First-principles data

At the HSE06 on r²SCAN geometries level, an O atom (bonded to 1 In and 2 Zn; 3.27 Å from the defect) at an O vacancy (charge +2; the missing O was bonded to 2 In, 1 Ga and 1 Zn; nearest metals Zn at 2.2 Å, In at 2.3 Å, In at 2.3 Å, Ga at 2.9 Å and Ga at 3.2 Å) in amorphous In-Ga-Zn oxide (In:Ga:Zn = 1:3:2) (remark: such values missed their lab check; a learned potential made the glass) shows a nuclear quadrupole coupling constant C_Q of ¹⁷O of 6.21 MHz.

At the r²SCAN+rVV10 level, the reaction WF6 → WF5* + F* (dissociative adsorption) on fully dehydroxylated α-quartz SiO2(0001) surface terminated by siloxane bridges (1.44 nm² supercell) (remark: so low a frequency is only rough) shows a transition-state ν_imag (lower bound) of 102 1/cm.

According to HISS, a complex of the H interstitial and a F-for-O substitution (H_{i}–F_{O}) in ordered Hf0.5Zr0.5O2 (space group Pc, #7) (O site, CN = 1 Hf + 2 Zr, ⟨d⟩ = 2.11 Å, M = 1 μB (q = +1) and 0 μB (q = 0), metastable geometry for q = 0) (remark: one charge is never the lowest (negative U); this method missed its lab check) has a trap level Et − Ev (1+/0) of 5.98 eV and a trap depth Ec − Et (1+/0) of 0.52 eV.

According to optB88-vdW on rev-vdW-DF2 geometries, an ordered monolayer of the phosphonic acid C4H11O3P (R-PO(OH)2 → RPO3H* + ½ H2, R = butyl) on bare Re(0001) (3.81 molecules per nm², 1 per cell) (remark: not checked against measurements; noisy by about 0.05 eV) has a bare-surface work function Φ0 of 5.27 eV.

According to transition-state theory with Eckart tunneling on ωB97M-V//ωB97X-D3(BJ), the protolytic elimination of HI from Ta(NH2)3I2 + NH3 to form Ta(NH2)4I in the gas phase (remark: this method missed its lab check on rates) has a log10 of the high-pressure-limit rate constant (cm³ molecule⁻¹ s⁻¹) at 100 °C of -18.2, a log10 of the high-pressure-limit rate constant (cm³ molecule⁻¹ s⁻¹) at 200 °C of -17.2, a log10 of the high-pressure-limit rate constant (cm³ molecule⁻¹ s⁻¹) at 300 °C of -16.5 and a log10 of the high-pressure-limit rate constant (cm³ molecule⁻¹ s⁻¹) at 400 °C of -16.0.

At the HSE06 on r²SCAN geometries level, 3C-SiC (F-43m) with Tl on 6.25% of the Si sites (3.0×10²¹ cm⁻³) (periodic array of neutral dopants, at the undoped r2SCAN lattice, no spin-orbit coupling) (remark: not checked against measurements; its carriers are neither clearly free nor bound; the valence band edge is ill-defined) shows an energy of the lowest VBM-derived level in the doped crystal relative to the undoped VBM of -0.599 eV, a spectral weight w of the lowest-lying state split from the VB edge of 35 %, an energy of the second-lowest VBM-derived level in the doped crystal relative to the undoped VBM of 0.442 eV and a spectral weight w of the second-lowest-lying state split from the VB edge of 55 %.

At the transition-state theory on RPBE level, a F monomer on W(100) (remark: the same calculation in r2SCAN+rVV10 missed its lab check on barriers; the prefactor is assumed, and may be tenfold off) shows a jump rate per path in the next-easiest direction after the easiest at 25 °C of 1.4e+06 s⁻¹, a jump rate per path in the next-easiest direction after the easiest at 100 °C of 3.7e+07 s⁻¹, a jump rate per path in the next-easiest direction after the easiest at 250 °C of 1.7e+09 s⁻¹ and a jump rate per path in the next-easiest direction after the easiest at 400 °C of 1.6e+10 s⁻¹.

According to rev-vdW-DF2//r²SCAN+rVV10, originally bare VN(100) in which 3.0 N per nm² were replaced by 3 Cl apiece (0.67 nm² surface cell) (remark: a rebuilt layer, which a real surface needn't reach; its electronic state is in doubt) has a work function Φ of 5.25 eV and a Φ(modified) − Φ(unmodified) of 1.21 eV.